First-principles data

crystal  space group  method  reflectivity (450 nm) [%]  reflectivity (550 nm) [%]  reflectivity (633 nm) [%]  reflectivity (650 nm) [%]
Al3PdZr2  R-3m  r2SCAN  48  51  54  55
Y2Pt5Cu2Ga  P4/mbm  r2SCAN  55  59  60  60
IrCa2B  R3m  r2SCAN+rVV10  47  39  36  41
GaIr2  Cmc2_1  r2SCAN  57  61  62  61
AlW2B2  P4/mbm  r2SCAN  45  43  46  46
PtRh8Y3  R-3m  r2SCAN  60  63  67  68
PbRh  P6/mmm  r2SCAN  46  58  61  62
IrYGe  P4/nmm  r2SCAN  51  51  47  46
AgTe2S  Cm  r2SCAN+rVV10  61  59  56  55
AuPd12B4  Im-3  r2SCAN  46  57  58  57
PtK6As2  R-3m  r2SCAN+rVV10  35  32  24  23
NbV5W6  Immm  r2SCAN  56  56  57  57